Calculated properties

Crystal  Case  Functional  Remark  Enthalpy relative to the separated reactants at 298 K [kJ/mol]
the reactant complex of the gas-phase protolysis RhF6 + N2H4 → Rh(NH2NH)F5 + HF  quartet  ωB97M-V//ωB97X-D3(BJ)  not checked against measurements  -347.0
reactant complex of the gas-phase abstraction MoHCp(CO)3 + H → MoCp(CO)3 + H2  doublet  PW6B95-D3(BJ)//ωB97X-D3(BJ)  not checked against measurements  -1.1
encounter complex for gas-phase conversion of RhCl(CO)2 and AlH3 into RhH(CO)2 and AlH2Cl by ligand exchange  singlet  PW6B95-D3(BJ)//ωB97X-D3(BJ)  not checked against measurements  -149.1
an intermediate of the gas-phase ligand exchange MoBr4 + Al(CH3)2Cl → MoBr3Cl + Al(CH3)2Br  triplet, with both the old and the new bonds  PW6B95-D3(BJ)//ωB97X-D3(BJ)  not checked against measurements  -75.4